First-principles data

orthorhombic LaRu2AlO6 (Pmn21) by PBEsol => electronic density of states near the Fermi level (within about 0.4 eV) 0.610 states/eV per atom